{"formula": "rhombohedral TiHfC", "sg": "R-3m", "case": "(2,2) superlattice", "xc": "PBEsol", "N(E) within ~0.4 eV of EF [states/eV per atom]": 0.470}
{"formula": "CoNiSi2", "sg": "P21/m", "case": "4 + 4 superlattice", "xc": "PBEsol", "computed bandgap [eV]": 0.00}
{"formula": "TlAgS", "sg": "P4/nmm", "xc": "PET-OMat-S (machine-learned potential)", "enthalpy of formation [eV per atom]": -0.21, "experimental value": "TlAgS (phase not stated): formation enthalpy -73.3 kJ/mol (298 K, EMF)"}
{"formula": "orthorhombic GaAlMgSe4", "sg": "P222", "case": "(1,1) superlattice", "xc": "SCAN", "me* [m0]": 0.22}